Relaxed structures from a DFT study of these cases:
- bulk polar (Pca21) ZrO2; stress-free
- bulk hcp Re; stress-free
- a shorted capacitor of polar (Pca21) ZrO2 (111) between Re(0001) electrodes; 6 cation planes thick, hcp Re strained to fit the film, abrupt single-domain model

They can include metastable forms, forms that only their symmetry keeps from distorting, and reference structures, such as a clean host or a free molecule. Many lattices were held, and may come from another functional. Learned potentials proposed many of the starting structures, and made any amorphous part.

A periodic stack of film and electrode (48 O, 42 Re and 24 Zr atoms), relaxed in r2SCAN+rVV10 with its third lattice vector free:
114
Lattice="-3.5037 6.2559 0 -7.3049 0 0 1.5465 3.3462 31.5002" pbc="T T T"
Zr -8.966 3.249 0.151
O -3.537 2.013 0.525
O -6.907 2.928 0.973
O -9.049 5.499 0.952
O -0.63 0.437 1.723
O -4.585 3.812 1.937
O -6.82 6.275 2.099
O -1.831 3.258 2.276
Zr -3.537 2.079 2.773
O -5.477 1.199 2.855
Zr -7.282 2.134 2.893
Zr -8.679 5.326 2.998
Zr -5.154 5.391 3.094
O -6.958 4.148 3.525
O -1.72 1.259 3.847
O -3.189 5.139 3.913
O -4.086 2.589 4.675
O -8.085 5.892 4.99
O -6.844 2.163 5.116
O -5.338 5.382 5.242
O -1.685 3.334 5.762
Zr -7.017 4.192 5.77
Zr -1.383 1.198 5.939
Zr -3.486 4.271 5.865
Zr -5.154 1.277 6.041
O -3.166 6.282 6.485
O -5.199 3.389 6.813
O -3.186 1.023 6.878
O -7.581 4.695 7.668
O -0.79 1.77 7.945
O -3.033 4.293 8.073
O -5.339 1.254 8.19
O -5.186 5.463 8.712
Zr -3.22 6.328 8.726
Zr -6.988 6.402 8.826
Zr -4.884 3.332 8.908
Zr -1.352 3.403 9.012
O -3.172 2.156 9.457
O -6.684 3.139 9.849
O -8.707 5.525 9.784
O -3.798 6.834 10.627
O -4.288 3.91 10.893
O -6.526 6.411 11.028
O -1.529 3.381 11.157
O -5.183 1.331 11.691
Zr -3.223 2.199 11.688
Zr -7 2.263 11.782
Zr -8.367 5.456 11.869
Zr -4.843 5.524 11.988
O -6.651 4.271 12.439
O -1.433 1.411 12.771
O -2.862 5.288 12.781
O -3.844 2.779 13.551
O -7.673 6.069 13.848
O -6.56 2.277 13.978
O -5.017 5.52 14.15
O -1.33 3.563 14.71
Zr -6.732 4.344 14.669
Zr -3.21 4.363 14.759
Zr -4.456 7.552 14.843
Zr -8.375 7.636 14.888
O -2.772 6.324 15.23
O -5.021 3.539 15.853
O -6.396 7.908 15.864
Re -2.86 5.996 17.409
Re -6.121 2.394 17.471
Re -0.856 4.152 17.487
Re -5.467 5.045 17.509
Re -7.48 6.775 17.46
Re -3.449 3.22 17.556
Re -4.938 7.737 17.609
Re -0.325 2.647 19.644
Re -5.028 3.551 19.608
Re -2.397 4.446 19.59
Re -7.07 5.315 19.607
Re -4.413 6.22 19.623
Re -9.109 7.112 19.553
Re -6.505 7.999 19.657
Re -6.082 2.364 21.933
Re -3.448 3.269 21.934
Re -0.823 4.158 21.942
Re -5.502 5.046 21.949
Re -7.548 6.835 21.948
Re -4.909 7.731 21.94
Re -2.866 5.947 21.953
Re -0.333 2.649 24.081
Re -5.019 3.541 24.094
Re -2.382 4.437 24.103
Re -7.067 5.327 24.095
Re -4.424 6.225 24.103
Re -1.797 7.123 24.101
Re -6.476 8.008 24.091
Re -3.455 3.254 26.376
Re -5.551 5.043 26.376
Re -2.853 5.958 26.416
Re -7.56 6.835 26.433
Re -4.913 7.745 26.423
Re -0.828 4.141 26.464
Re -2.294 8.614 26.468
Re -4.936 3.606 28.444
Re -4.434 6.221 28.432
Re -2.415 4.46 28.5
Re -6.47 7.983 28.503
Re -7.06 5.283 28.567
Re -1.801 7.16 28.634
Re -3.87 8.884 28.637
O -6.327 7.854 30.527
O -4.033 4.469 30.575
O 0.478 4.979 30.657
O -1.764 7.553 30.791
O -3.936 8.713 31.034
Zr -2.284 3.342 31.441
Zr 1.538 3.331 31.35
Zr -3.619 6.568 31.405
